First-principles data

* Na2Se2 in P63/mmc: HSE06 hybrid DFT calculated smallest direct band-gap energy Eg,dir 1.47 eV, D_calc 3.30 g/cm³, signed distance to the hull of all other phases (positive above) -16 meV/atom; vs experimental value: density = 3.35 g/cm³ (Li2O2 type)
* Na2H2P2O7·6H2O in C2/c, no. 15: HSE06+D3 calculated smallest direct band-gap energy Eg,dir 7.29 eV, D_calc 1.95 g/cm³, signed distance to the hull of all other phases (positive above) 12 meV/atom; vs experimental value: density = 1.85 g/cm³
* Co10Ge3O16 in R-3m, no. 166: HSE06 hybrid DFT calculated smallest direct band-gap energy Eg,dir 3.36 eV, D_calc 5.97 g/cm³, signed distance to the hull of all other phases (positive above) 0 meV/atom
* sillenite Bi12O20Ti: HSE06 hybrid DFT calculated smallest direct band-gap energy Eg,dir 3.95 eV
* lithium thallium chloride (Li5TlCl8) in Cmmm, no. 65: HSE06 hybrid DFT calculated smallest direct band-gap energy Eg,dir 3.68 eV
* AgCrS2 (silver chromium disulfide) in R3m, no. 160: HSE06 hybrid DFT calculated smallest direct band-gap energy Eg,dir 2.57 eV, calculated Eg (with SOC) 2.00 eV
* aluminum chromium chloride (AlCrCl6) in C2, no. 5: HSE06 hybrid DFT calculated smallest direct band-gap energy Eg,dir 4.17 eV
* KMgH3 in Pm-3m: HSE06 hybrid DFT calculated smallest direct band-gap energy Eg,dir 5.85 eV
* ScPS4 (scandium thiophosphate) in I-4, no. 82: r2SCAN+rVV10 calculated smallest direct band-gap energy Eg,dir 1.94 eV
* bismuth copper iron oxide (Bi2CuFeO6) in R3, no. 146: r2SCAN+U calculated smallest direct band-gap energy Eg,dir 0.79 eV
* Ca4TeS3 in Pm-3m: HSE06 hybrid DFT calculated smallest direct band-gap energy Eg,dir 3.03 eV
* As3CsO12Sn2 in R-3c, no. 167: HSE06 hybrid DFT calculated smallest direct band-gap energy Eg,dir 4.25 eV
* magnesium beryllium selenide (MgBe2Se3) in Cc, no. 9: HSE06 hybrid DFT calculated smallest direct band-gap energy Eg,dir 3.85 eV
* La5NO2S4 in C2/m, no. 12: HSE06 hybrid DFT calculated smallest direct band-gap energy Eg,dir 2.78 eV, D_calc 5.46 g/cm³, signed distance to the hull of all other phases (positive above) 5 meV/atom
* MgVO3 in Cmcm: HSE06 hybrid DFT calculated smallest direct band-gap energy Eg,dir 4.14 eV
* GaP (gallium(III) phosphide): HSE06 hybrid DFT calculated smallest direct band-gap energy Eg,dir 2.79 eV, calculated Eg (with SOC) 2.23 eV; vs experimental value: smallest direct gap = 2.8 eV, band gap = 2.24 eV (300 K)
* barium phosphide (Ba3P4) in Fdd2, no. 43: HSE06 hybrid DFT calculated smallest direct band-gap energy Eg,dir 1.11 eV
* As2STe2 in R-3m, no. 166: HSE06 hybrid DFT calculated smallest direct band-gap energy Eg,dir 1.07 eV, calculated Eg (with SOC) 0.82 eV
* H5IO6 in P2_1/c, no. 14: HSE06 hybrid DFT calculated smallest direct band-gap energy Eg,dir 4.75 eV
* B2C4Ca in Amm2, no. 38: HSE06 hybrid DFT calculated smallest direct band-gap energy Eg,dir 0.33 eV
* orthorhombic bismuth metasilicate in Cmc2_1, no. 36: HSE06 hybrid DFT calculated smallest direct band-gap energy Eg,dir 4.02 eV
* calcium molybdenum oxide (Ca3Mo2O7) in Cmc2_1, no. 36: HSE06 hybrid DFT calculated smallest direct band-gap energy Eg,dir 1.64 eV
* Al2TeS2 in I41md: r2SCAN meta-GGA calculated smallest direct band-gap energy Eg,dir 3.28 eV
* ordered In0.5Al0.5Sb in P-4m2, no. 115: HSE06 hybrid DFT calculated smallest direct band-gap energy Eg,dir 1.27 eV, calculated Eg (with SOC) 1.03 eV
* antiperovskite trisodium oxybromide: HSE06 hybrid DFT calculated smallest direct band-gap energy Eg,dir 3.38 eV
* roquesite (copper indium sulfide): HSE06 hybrid DFT calculated smallest direct band-gap energy Eg,dir 1.22 eV; vs experimental value: band gap = 1.5 eV (tetragonal, direct)
* MnC6O2N6H8 in C2/m: HSE06 hybrid DFT calculated smallest direct band-gap energy Eg,dir 5.15 eV
* Sr3Zr2O7 in I4/mmm: HSE06 hybrid DFT calculated smallest direct band-gap energy Eg,dir 5.03 eV
* magnesium iron chromium oxide (MgFeCr4O8) in F-43m, no. 216: HSE06 hybrid DFT calculated smallest direct band-gap energy Eg,dir 2.85 eV, D_calc 4.75 g/cm³, signed distance to the hull of all other phases (positive above) 1 meV/atom
* ZnCN2 (zinc cyanamide) in I-42d, no. 122: HSE06 hybrid DFT calculated smallest direct band-gap energy Eg,dir 5.24 eV, D_calc 3.26 g/cm³, signed distance to the hull of all other phases (positive above) -85 meV/atom
* C3H6ON2 in I4_1/a, no. 88: HSE06 hybrid DFT calculated smallest direct band-gap energy Eg,dir 6.63 eV
* gallium tin oxide (GaSnO3) in P-31m, no. 162: GGA-PBEsol calculated smallest direct band-gap energy Eg,dir 1.49 eV